Calculated properties

Within a mean-field microkinetic model on r²SCAN+rVV10//rev-vdW-DF2 (worse than guessing on published processes), the Cu(P(CH<sub>3</sub>)<sub>3</sub>)(acac) + HCOOH thermal ALD process for Cu on Cu(111) (doses: 10 Pa for 2 s then 100 Pa for 10 s, with 5 s purges, acac: acetylacetonate) (remark: this model missed its lab check; the model has no sink for the precursor's carbon, so any that stays limits growth; unlimited, CVD-like growth from an endless supply of gas) is found to have a net Cu growth per cycle (100 °C) of 30000 atoms/nm².